InPtMg<sub>2</sub>Sr (I4mm), neutral In antisite on the Pt site, 25-atom cell, from the pure elements by hybrid DFT (HSE06) (remark: doubtful: it includes the strain energy of another functional's geometry) -> formation enthalpy 1.55 eV
V<sub>3</sub>P (Pm-3n), neutral P vacancy defect, 32-atom cell, V-rich by r2SCAN-L (remark: doubtful: it includes the strain energy of another functional's geometry) -> formation enthalpy 3.38 eV
MoV<sub>3</sub>Ta<sub>2</sub> (R-3m), neutral Mo antisite on the vanadium site, 24-atom cell, from the pure elements by r2SCAN-L (remark: doubtful: it includes the strain energy of another functional's geometry) -> formation enthalpy 0.14 eV
Ca2LaAl9 (C2/m), neutral La interstitial, 36-atom cell, from the pure elements by GAM (remark: doubtful: it includes the strain energy of another functional's geometry) -> formation enthalpy 1.74 eV